Q: What does transition-state theory on HSE06-D3(BJ)//r²SCAN+rVV10 give for the reaction O-H* + SiH2I2 → O-SiH2I* + HI at a full inhibitor layer of (dimethylamino)trimethylsilane (bound by SiMe3(NMe2) + H* → SiC3H9* + C2H7N; 2.8 per nm²), less one molecule per cell, on amorphous SiO2 with 4.1 OH/nm² (10 Pa gas pressure, 1.45 nm² cell) (remark: not checked against measurements; from a constrained structure, not a true saddle; one patch of a glass that a learned potential made; the slab has a lower form; with estimated vibrations)?
A: The lg(r_net / s⁻¹) per site, competing pathways excluded, T = 250 °C is -4.0, the lg(r_net / s⁻¹) per site, competing pathways excluded, T = 400 °C is -3.3 and the lg(r_net / s⁻¹) per site, competing pathways excluded, T = 550 °C is -2.9.

Task: estimate the transition-state theory on r²SCAN+rVV10 result for the reaction Ru(CO)3(dmbd·H)* + H2 → Ru(CO)2(dmbd·H)(H2)* + CO on TiN(111), with a full layer of O in the places of the next N, and H on one O in three, carrying the product of O-H* + Ru(dmbd)(CO)3 → O-Ru(CO)3(dmbd·H)* (10 Pa gas pressure, 0.93 nm² cell) (remark: not checked against measurements).
Answer: lg of the reactive collision probability at the surface at 250 °C -7.3

Q: What does transition-state theory on optB88-vdW//r²SCAN+rVV10 give for the reaction O-H* + Hf(NMe2)4 → O-Hf(NMe2)3* + HNMe2 (Hf(NMe2)4 = tetrakis(dimethylamido)hafnium) at a full inhibitor layer of bis(dimethylamino)dimethylsilane (bound by SiMe2(NMe2)2 + H* → SiC4H12N* + C2H7N; 2.8 per nm²), less one molecule per cell, on (0001) surface of wurtzite CoO bearing 5.7 bridging OH groups per square nanometre, representing cobalt native oxide (10 Pa gas pressure, 1.40 nm² cell) (remark: not checked against measurements; from a constrained structure, not a true saddle; this method nearly closes the oxide's gap; with estimated vibrations)?
A: The lg(r_net / s⁻¹) per site, competing pathways excluded, T = 150 °C is -0.5, the lg(r_net / s⁻¹) per site, competing pathways excluded, T = 250 °C is -1.5 and the lg(r_net / s⁻¹) per site, competing pathways excluded, T = 350 °C is -2.1.

Task: estimate the rev-vdW-DF2//r²SCAN+rVV10 result for the reaction C4H9S* → C4H9* + S* at a full inhibitor layer of butanethiol (bound by BuSH → C4H9S* + ½ H2; 5.4 per nm²) on clean Pt(111) (A = 1.67 nm² per cell) (remark: r2SCAN+rVV10 missed its lab check on layers' densities and losses; the reference surface relaxed to a lower form).
Answer: energy barrier to reaction 0.71 eV

Q: What does r²SCAN+rVV10 give for MoF6 adsorbed on a full inhibitor layer of butylphosphonic acid (bound by BuPO3H2 → PC4H10O3* + ½ H2; 5.9 per nm²), less one molecule per cell, on bare Mo(110) (1.54 nm² cell) (remark: the adsorbed precursor is ionized, so this holds only at about one per cell; the reference layer relaxed to a lower form)?
A: The nearest-neighbor distance from the molecule's Mo to inhibitor H is 2.90 Å, the Δz of the precursor's Mo from the undisturbed layer's top heavy atom, positive above it is 1.0 Å and the net molecular charge in the adsorbed state (Bader partitioning) is -0.90 e.

Q: What does r²SCAN+rVV10 give for Mo(CO)6 adsorbed on pristine (100) surface of TiC (A = 1.21 nm² per cell)?
A: The change in the surface-normal dipole moment per cell on adsorption, positive if its positive end is on the vacuum side is -0.31 e Å, the work function change upon adsorption is 0.46 eV, the ZPE correction to E_ads is 0.05 eV and the harmonic-limit adsorption entropy at 250 °C, 1 bar is -232 J/(mol K).

Q: What does rev-vdW-DF2//r²SCAN+rVV10 give for the reaction HfCp(NMe2)3 → C11H22HfN3* + H* (by C-H scission; HfCp(NMe2)3 = (cyclopentadienyl)tris(dimethylamido)hafnium) at a full inhibitor layer of (dimethylamino)dimethyl(octyl)silane (bound by SiMe2(nOct)(NMe2) → SiC12H28N* + ½ H2; 1.3 per nm²) on bare Cu(111) (1.48 nm² cell) (remark: not checked against measurements; the inhibitors move aside, over an unknown barrier)?
A: The transition-state energy referenced to the reactants at infinite separation is 0.82 eV, the activation barrier from the adsorbed state is 1.50 eV and the ΔE_TS = E_TS(with inhibitor) − E_TS(without inhibitor), best site on each surface is 1.16 eV.

Q: What does optB88-vdW//r²SCAN+rVV10 give for the reaction Ru(EtCp)2 → C14H17Ru* + H* (by C-H scission; Ru(EtCp)2 = bis(ethylcyclopentadienyl)ruthenium) at a full inhibitor layer of (dimethylamino)trimethylsilane (bound by SiMe3(NMe2) → SiC5H14N* + ½ H2; 2.0 per nm²) on clean Rh(111) (A = 0.99 nm² per cell) (remark: not checked against measurements; crowded by its periodic images; its electronic state is in doubt; r2SCAN+rVV10's magnetism here may be an artefact)?
A: The activation barrier from the adsorbed state is 1.20 eV.

Q: What does r²SCAN+rVV10 give for (cyclopentadienyl)tris(dimethylamido)hafnium adsorbed on silicon (100)-(2×1) surface in which every dimer carries one OH group and one hydrogen atom (OH always on the same side of the row) (A = 1.18 nm² per cell)?
A: The change in the surface-normal dipole moment per cell on adsorption, positive if its positive end is on the vacuum side is 0.49 e Å, the ZPE correction to E_ads is 0.08 eV and the harmonic-limit adsorption entropy at 250 °C, 1 bar is -244 J/(mol K).

Task: estimate the transition-state theory on rev-vdW-DF2//r²SCAN+rVV10 result for HfCl4 adsorbed on a full inhibitor layer of CF3C2H4SH (bound by CF3C2H4SH → C3H4SF3* + ½ H2; 5.7 per nm²) on clean Ru(0001) (10 Pa gas pressure, 1.57 nm² cell) (remark: not checked against measurements; with estimated vibrations).
Answer: log10 of the equilibrium fractional coverage by the intact molecule at 250 °C, ignoring reactions -11.0

Q: What does transition-state theory on rev-vdW-DF2//r²SCAN+rVV10 give for tetrakis(dimethylamido)hafnium adsorbed on β-Si3N4(0001) with 6.0 Cl and 6.0 NH per nm² (1.50 nm² cell, gas at 10 Pa) (remark: not checked against measurements)?
A: The log10 of the equilibrium fractional coverage by the intact molecule at 250 °C, ignoring reactions is -11.1.

Task: estimate the r²SCAN+rVV10 result for the reaction [C4H9O3P]H* + Ru(EtCp)2 → [C4H9O3P]Ru(EtCp)* + EtCpH (Ru(EtCp)2 = bis(ethylcyclopentadienyl)ruthenium) at a full inhibitor layer of butylphosphonic acid (bound by BuPO3H2 + OH* → PC4H10O3* + H2O; 3.8 per nm²), less one molecule per cell, on disordered RuO2 layer on Ru(0001), with 3.8 OH per nm² (a model of ruthenium's native oxide) (1.57 nm² cell) (remark: not checked against measurements; from a constrained structure, not a true saddle; one patch of a glass that a learned potential made; the reference layer relaxed to a lower form).
Answer: activation barrier from the adsorbed state 2.30 eV

Q: What does r²SCAN+rVV10 give for the reaction [C2H5O]* + HfI4 → I* + [C2H5O]HfI3 at a full inhibitor layer of ethanol (bound by EtOH → C2H5O* + ½ H2; 6.7 per nm²) on clean W(110) (A = 1.48 nm² per cell) (remark: not checked against measurements; a lower path may exist; from a constrained structure, not a true saddle; the top may be a constrained point on the way into the layer)?
A: The transition-state energy referenced to the reactants at infinite separation is 0.53 eV.

Q: What does transition-state theory on rev-vdW-DF2//r²SCAN+rVV10 give for the reaction O-H* + HfCp(NMe2)3 → O-Hf(C5H5)(NMe2)2* + HNMe2 (HfCp(NMe2)3 = (cyclopentadienyl)tris(dimethylamido)hafnium) on hydroxylated monoclinic HfO2(-111), with 2.3 terminal OH and 2.3 bridging OH per nm² (1.31 nm² cell, gas at 10 Pa) (remark: this method missed its lab check on sticking probabilities; a lower path may exist)?
A: The log10(k_rev/s⁻¹) at 250 °C is 9.7 and the lg of the reactive collision probability at the surface at 250 °C is -0.1.

Q: What does rev-vdW-DF2//r²SCAN+rVV10 give for the reaction MoOCl3* + H2 → MoHOCl2* + HCl on amorphous TiO2 with 4.1 OH per nm², carrying the product of O-H* + MoOCl4 → O-MoOCl3* + HCl (1.46 nm² cell) (remark: not checked against measurements; one patch of a glass that a learned potential made)?
A: The adsorbed-product state energy with respect to the isolated reactants is 0.64 eV, the reaction energy between isolated reactants and isolated products is 0.95 eV and the desorption energy of the gaseous by-product is 0.31 eV.

Q: What does HSE06-D3(BJ)//r²SCAN+rVV10 give for the reaction GeCl4 → GeCl3* + Cl* on hydrogen-passivated Si0.5Ge0.5(100)-(2×1) surface with a single H on every dimer atom (A = 1.22 nm² per cell) (remark: not checked against measurements; one random arrangement of the alloy; other bonds change too)?
A: The adsorbed-product state energy with respect to the isolated reactants is -0.89 eV.